| Formula | Space group | Case | Functional | Remark | Result |
|---|---|---|---|---|---|
| rearranged form of bare C54-TiSi2(001), after adsorbing 23.0 O per nm² | - | reaction H2O(g) → O(surface) + H2(g), 1.57 nm² cell | RPBE//r²SCAN+rVV10 | not checked against measurements; a rebuilt layer, which a real surface needn't reach | mean differential reaction energy over the range from zero to this coverage -1.32 eV |
| Ga3AlP4 | P-43m | Bi on Al's site, an ordered alloy | DD-RSH-CAM | - | emission FWHM at room temperature for hole capture in charge state 0 0.22 eV |
| N vacancy with added O near the Si3N4/Si(001) interface | - | at a depth of 0.3 Å in amorphous Si3N4 from interface 1 | HISS | one site in one model; the defect moves or rebonds away from this site; includes a wider rearrangement of the stack; its depth differs with its charge; not checked against measurements | binding energy referenced to a single O atom in vacuum (n-type limit with EF at the Si CBM, positive for exothermic binding) 9.03 eV |
| O vacancy holding one H in amorphous Sn-Zn oxide (Sn:Zn = 1:1) | - | per-site values, averaged | HSE06 (relaxed in HSE06) | a learned potential made the glass; not checked against measurements; in r2SCAN it would probably ionise first at some sites | Ea,min of the single hop from H on metal to hydroxyl, q = +1 0.93 eV |